tetragonal V$_2$Al in I4/mmm / PET-OMAD-S (machine-learned potential) / average volume per atom 13.9 Å³/atom